Calculated properties

Crystal	Symmetry	System	Method	Surface energy [J/m²]
Pd-Al compound Pd5Al2	No. 15	(001) face, thickness t = 3.6 Å	PBEsol	1.82